Simulation summary

compound & symmetry & case & functional & result \\
\hline
tetragonal Cs2 Mg1 Pb1 S4 & I$\bar{4}$2m & - & HSE06 hybrid DFT & highest zone-centre vibration of the computed cell 333.6 cm⁻¹ \\
Fr2BaCl4 & I4/mmm & - & BLYP+SOC & calculated band gap 4.20 eV \\
half-Heusler CuMgBi & F$\bar{4}$3m & - & optB88-vdW & volume 22.1 Å³ per atom \\
rhombohedral Sb$_2$Te$_3$ & R$\bar{3}$m & +1.6% uniaxial deformation along [1$\bar{1}$00] & r2SCAN+rVV10 & energy relative to the unstrained cell 1.420 meV/atom; uniaxial stress, positive in tension 0.893 GPa \\